Computed values

crystal  symmetry  case  method  remark  result
trigonal ordered SnS₁.₅Te₀.₅  P3m1, no. 156  -  rVV10  -  bulk modulus 31 GPa
rhombohedral C₄Cl₃CoO₄Ge  R3, no. 146  -  PET-OMAD-S+D3(BJ) (machine-learned potential)  -  shear modulus (Hill average) 3.51 GPa; Young's modulus (Hill average) 9.13 GPa; elastic constant C11 13.23 GPa; elastic constant C12 7.84 GPa; elastic constant C13 2.09 GPa; elastic constant C33 19.00 GPa
Ru4NiGe5  C2/m  -  DFT-PBEsol  -  bulk modulus 217 GPa
C4H4TlI3N2  P-1  -  r2SCAN+D3(BJ)  doubtful  mean electron effective mass 1.99 electron masses
rhombohedral ZnInPSe  R3m, no. 160  -  DFT-r2SCAN  -  formation energy -0.60 eV per atom
tetragonal tantalum disulphide  P4₂/mnm, no. 136  -  DFT (LDA)  -  density of states within about 0.2 eV of the Fermi level 0.466 states/eV per atom
orthorhombic Ni₂PtSi (nickel platinum silicide)  Pmma, no. 51  -  MACE-MPA-0 (machine-learned potential)  without LO-TO splitting  highest zone-center phonon frequency 305 cm⁻¹
tetragonal Sc₂RePt₃Si₄ (scandium rhenium platinum silicide)  P4̄m2, no. 115  cell parameters taken from Y₂RePt₃Si₄  MS0  -  calculated band gap 0.00 eV
monoclinic Sr-Pd-In-Ga compound SrPdIn₃Ga  Cm, no. 8  ε_[010] = -0.5%, uniaxial  DFT-r2SCAN  -  volume 23.4 Å³ per atom
rhombohedral Rb₃TaSeTe₃  R3m, no. 160  -  DFT-HSE06  -  volume 42.9 Å³ per atom
orthorhombic Ni-Co-Sn compound NiCo₂Sn₂  Pmma, no. 51  -  DFT-r2SCAN  doubtful: it includes the strain energy of another functional's geometry  formation energy 0.01 eV per atom
triclinic K₂Sb₂SSe₃  P1, no. 1  -  HSE12s  -  calculated smallest direct gap 2.056 eV
cubic Li-Ag compound LiAg₂  Fd3̄m, no. 227  -  DFT (LDA)  -  bulk modulus 77 GPa
NbCoSe2  P-4m2  +2.4% biaxial strain in the (001) plane  rVV10  -  lattice constant a 3.872 Å; lattice constant c 5.911 Å; density 5.806 g/cm³; mean distance to the nearest neighbour 2.549 Å; shortest distance from Se to its first shell of neighbours 2.549 Å; longest distance from Se to its first shell of neighbours 2.549 Å
anhydrous magnesium chloride  -  freestanding sheet, biaxial strain ε∥ = +0.5%  DFT (LDA)  without LO-TO splitting  highest zone-center phonon frequency 403 cm⁻¹
stolzite (lead tungsten oxide)  -  +1% strain along [001], no Poisson relaxation  DFT-HSE06  -  mean distance to the nearest neighbour 1.931 Å; shortest distance from O to its first shell of neighbours 1.787 Å; longest distance from O to its first shell of neighbours 1.787 Å